Calculated properties

oxygen-bridged dimer H–Si(NH)–O–Si–CH3; VASP (PBE, initial state); N 1s core-level shift: -0.24 eV; right-atom Si 2p BE shift: 0.51 eV
HO-Si(O)-NH-Si-NH2 dimer configuration at an applied strain of +1%; Quantum ESPRESSO (PBE, equivalent core); N 1s core-level shift: -0.06 eV; ΔEB(Si 2p) of the left atom: 1.99 eV
H2N–Si–Si(CH2)–Br surface dimer under +1.5% strain; Quantum ESPRESSO (PBE, equivalent core); N 1s core-level shift: -0.24 eV
surface of H2N–Si–CH2–Si(O)(O)–H dimers strained by −1%; VASP (PBE, half hole); N 1s core-level shift: 0.00 eV; right-atom Si 2p BE shift: 3.00 eV
H–Si–O–Si(CH2)(NH)–OCH3 dimers; VASP (PBE, half hole); N 1s core-level shift: -1.41 eV; right-atom Si 2p BE shift: 2.51 eV
H2N-Si(O)-CH2-Si-OH dimer configuration at an applied strain of +0.5%; VASP (PBE, half hole); N 1s core-level shift: 0.05 eV; right-atom Si 2p BE shift: 0.98 eV
H2N–Si–NH–Si–OCH3 surface dimer under +1.5% strain; VASP (PBE, initial state); N 1s core-level shift: -0.53 eV; right-atom Si 2p BE shift: 0.76 eV
H2N-Si(NH)-Si-H dimer configuration; Quantum ESPRESSO (PBE, equivalent core); N 1s core-level shift: 0.23 eV; ΔEB(Si 2p) of the left atom: 0.91 eV
surface of H2N–Si–CH2–Si(CH2)–OH dimers subjected to a strain of +0.5%; VASP (PBE, half hole); N 1s core-level shift: -0.25 eV; right-atom Si 2p BE shift: 1.20 eV
NC–Si–Si–H dimer under +1.5% strain; VASP (PBE, half hole); N 1s core-level shift: -1.08 eV
H–Si(NH)–O–Si–H surface dimer at a strain of +0.5%; VASP (PBE, initial state); N 1s core-level shift: -0.30 eV; ΔEB(Si 2p) of the left atom: 0.34 eV
H2N–Si–NH–Si–Cl dimers; Quantum ESPRESSO (PBE, equivalent core); N 1s core-level shift: -0.13 eV; ΔEB(Si 2p) of the left atom: 1.06 eV; right-atom Si 2p BE shift: 1.28 eV
NC–Si(O)–NH–Si–Cl dimers at +1% strain; VASP (PBE, half hole); N 1s core-level shift: -0.94 eV; ΔEB(Si 2p) of the left atom: 1.51 eV; right-atom Si 2p BE shift: 1.32 eV
H2N–Si(O)–O–Si–OH dimers at −1% strain; r2SCAN ΔSCF with a full core hole; N 1s core-level shift: 0.47 eV; ΔEB(Si 2p) of the left atom: 1.93 eV
H2N–Si(NH)–CH2–Si–OH dimers at +0.5% strain; VASP (PBE, half hole); N 1s core-level shift: 0.57 eV; right-atom Si 2p BE shift: 1.09 eV
H–Si(NH)–O–Si(O)–OCH3 dimer under +2% strain; VASP (PBE, half hole); N 1s core-level shift: -1.74 eV; right-atom Si 2p BE shift: 1.97 eV